First-principles data

CoPtIr2Si4 (space group Pm)
functional: DFT (r2SCAN)
mean distance from the Ir site to its 10 nearest neighbours: 2.630 Å